Calculated properties

With HSE, we obtain for a sulfur dopant on a phosphorus site in anti-bixbyite Mg3P2 (24d: 0.27, 0, 0.25) a (0/1+) charge transition level above the VBM of 2.20 eV and a (0/1+) charge transition level below the CBM of 0.04 eV.